Simulation summary

The Ga<sub>Zn</sub> defect in antiperovskite ZnNi<sub>3</sub>C (1 in 8) was studied in r²SCAN, where its electronic DOS in a window of about ±0.4 eV centered on the Fermi energy equals 0.652 states/eV per atom.

Within r²SCAN, the (110) surface of MnNiN2 (I-42d) (4.5 Å film) is found to have an electronic DOS in a window of about ±0.2 eV centered on the Fermi energy of 0.559 states/eV per atom.

Within PET-OMAD-S (machine-learned potential), the neutral V<sub>Ga</sub> defect (next to 4 P) in monoclinic AlGa<sub>5</sub>N<sub>3</sub>P<sub>3</sub> (Cm) (36-atom cell, from the pure elements) is found to have an energy of formation of 2.23 eV.

orthorhombic PbMg<sub>7</sub>Ge<sub>4</sub> (Imm2) (middle pair) was studied in GGA-PBEsol (remark: doubtful: the cells may differ in a second way, such as a distortion that only some of them made, so their differences needn't come from the stated change), where its defect–defect interaction energy (negative if attractive) equals -0.484 eV.

Within MACE-MPA-0 (machine-learned potential), PtPd2Ni4 (R3m) is found to have a second-order elastic constant C<sub>44</sub> of 76.05 GPa, a Poisson's ratio (Hill) of 0.318, a v<sub>L</sub> (polycrystal) of 5.125 km/s, a polycrystalline transverse sound velocity of 2.647 km/s and an elastic Debye temperature θ<sub>D</sub> of 373.8 K.

Within r2SCAN+D3(BJ), the (100) surface of ZrTiSi4 (Pmma) (5.4 Å film) (remark: doubtful) is found to have an electronic DOS in a window of about ±0.2 eV centered on the Fermi energy of 0.535 states/eV per atom.

A neutral Pb-on-Si antisite (site 4 of 5) in PbSi5Ge6 (P3m1) (36-atom cell, from the pure elements) was studied in HSE (remark: doubtful: it includes the strain energy of another functional's geometry), where its energy of formation equals 0.77 eV.

Within GGA-PBEsol, orthorhombic Ru<sub>6</sub>WTi<sub>3</sub>Ta<sub>2</sub> (Immm) is found to have an average volume per atom of 14.7 Å3/atom.

Within HSE, a neutral Ti-on-Cr antisite (site 1 of 2) in NiCr2TiO6 (R3) (40-atom cell, from the pure elements) (remark: doubtful: it includes the strain energy of another functional's geometry) is found to have an energy of formation of -1.62 eV.

Within r²SCAN, trigonal InSc<sub>4</sub>YN<sub>6</sub> (P3m1) is found to have a unit cell dimension a of 3.257 angstrom and a lattice parameter c of 15.82 angstrom.

Within N12, MgZnGe4O10 (C2) is found to have an average volume per atom of 11.1 Å3/atom.

Within r²SCAN, the W<sub>Sc</sub> defect in cubic Zn<sub>4</sub>RhSc (F-43m) (1 in 4) is found to have a unit cell dimension a of 6.984 angstrom, a mean distance between the dopant and its 16 nearest neighbours of 2.893 angstrom and a change in average atomic volume of -0.978 %.

The (1 1 0) surface of rock-salt NdN (3.5 Å film) was studied in GGA-PBEsol, where its CBM depth below vacuum equals 1.62 eV.

A two-dimensional (2D) nanosheet of triclinic In<sub>2</sub>SiS<sub>2</sub>Se (P-1) (2 layers) was studied in HSE, where its calculated direct gap E<sub>g</sub>,dir equals 2.153 eV.

Within LDA, a two-dimensional (2D) nanosheet of triclinic HgHI (P1) (1 layer) is found to have a formation energy per atom of -0.29 eV per atom.

The Zn<sub>Au</sub> defect in cubic InAuNi<sub>4</sub> (F-43m) (1 in 4) was studied in r²SCAN (remark: not the ground state; doubtful), where its electronic DOS in a window of about ±0.4 eV centered on the Fermi energy equals 0.990 states/eV per atom.